DFT results

With PBEsol on HSE06 geometries, we obtain for Pt on Si's site next to Zn on Si's site in diamond cubic Si (Fd-3m) (charge -1, spin 1/2, about Cs symmetry, nucleus: Si with 3 Si at 2.33 to 2.35 Å and 1 Zn at 2.35 Å, 3.9 Å from the atom with the most spin) (remark: sensitive to the k-mesh) a Voronoi atomic spin population ρ of 0.026 electrons. With DD-r2SCAN, we obtain for the H–S complex (H_{i}–S_{N}) in gallium(III) nitride (GaN) (net spin 0 μB at charge +2 and 1 μB at charge +1) (remark: one charge is never the lowest (negative U); the pair isn't bound at some charges; such barriers missed their lab check, and real ones can be far lower) a classical barrier for hole capture at charge state +1 (configuration-coordinate diagram) of 1.85 eV. Calculations on the P–Hf complex (PGe–HfGe) in quartz-type germanium oxide (charge 0, spin 1/2, about C1 symmetry, nucleus: O with 2 Ge at 1.73 to 1.79 Å, 1.79 Å from the atom with the most spin, the higher in isotropic coupling's size of 2 such) with HSE06 hybrid DFT (remark: this charge is never the stable one) yield a ¹⁷O hyperfine coupling (Axx + Ayy + Azz)/3 of -128 MHz, an electron–nuclear dipolar coupling constant T for ¹⁷O (A∥ = A_iso + 2T) of -11.4 MHz, a ¹⁷O NQCC of -7.87 MHz, a nuclear quadrupole coupling asymmetry η of 0.46, a Voronoi atomic spin population ρ of 0.080 electrons and an integrated s spin density inside the atomic PAW sphere of 0.014 electrons. Calculations on an O atom (bonded to 3 In and 1 Ga; 2.47 Å from the defect) at an O vacancy with one H 2.8 Å away (charge -1; as H on metal; the missing O was bonded to 3 In; the metals nearest to the vacant site are In at 1.6 Å, In at 1.8 Å, In at 2.3 Å, In at 3.2 Å and Ga at 3.6 Å) in amorphous In-Ga-Zn oxide (In:Ga:Zn = 3:1:1) with r2SCAN meta-GGA (remark: not checked against measurements; a learned potential made the glass; it may ionize in a larger cell; metals trap two of the electrons, and in HSE06 such forms are almost never as stable as charge +1; without the cell's charged background, about 0.2 eV higher per unit of positive charge; with the core hole its sign may differ) yield an initial-state O 1s core-level shift (CLS) from the mean O binding energy in the defect-free film of 0.36 eV and a defect-induced initial-state shift in the O 1s binding energy of the same atom of -0.05 eV. Calculations on a C atom (in C4H10Ga; bonded to 3 H and C; 2.0 Å above the adsorbate-free surface's top heavy atom) of the adsorbed product of the step O-H* + GaEt3 → O-GaEt2* + C2H6 on hydroxylated monoclinic HfO2(-111), with 2.3 terminal OH and 2.3 bridging OH per nm² (coverage 0.76 per nm²) with r2SCAN on r2SCAN+rVV10 geometries (remark: the product may have lower forms) yield an atoms-in-molecules (AIM) charge on C in the ground state of 0.12 e, a Bader atomic charge q(C) in the core-hole final state, hole charge counted of -1.07 e and a core-hole-induced increase in the adsorbate's Bader electron count (overestimates CT) of 0.10. With r2SCAN+rVV10, we obtain for a shorted MFM stack of NiSi2(110)/o-HfO2(001) (Pca21)/NiSi2(110) (8 cation planes thick, fluorite-type NiSi2 strained to fit the film, abrupt single-domain model, polarization counted from cubic fluorite, polarized from bottom to top, with one O moved from the film's outermost layer into the electrode at the bottom interface, one per 79 Å², neutral cell, planes counted from the interface that the polarization points away from) (remark: not checked against measurements) a N(EF) in cation plane 7 of 0.0021 per eV per cation and a N(EF) in cation plane 8 of 0.062 per eV per cation. With ωB97M-V/C-PCM//B3LYP-D4, we obtain for GeF3-OSi(OH)3 (cluster model of germanium silicate) undergoing acid hydrolysis of its Ge-O bond by H3O⁺ in water (3 further explicit waters, etchant at 1 mol/L, associative path) (remark: this method missed its lab check) a Gibbs energy of TS4 with respect to the separated reactants at 25 °C, step with Ge-O bond scission and 2 H transfers of 34.3 kJ/mol and a ΔG of the product complex vs. separated reactants (25 °C) of 10.3 kJ/mol. With DFT (PBEsol), we obtain for a Zn interstitial defect (Zn_{i}) in gallium(III) antimonide (GaSb) (neutral) (remark: from a small supercell, whose images affect the defect strongly; the host's gap nearly or wholly closes in this functional) a harmonic zinc–gallium stretch constant for the 4 closest gallium atoms of 1.6 eV/Å² and a harmonic zinc–antimony stretch constant for the 6 closest antimony atoms of 1.0 eV/Å².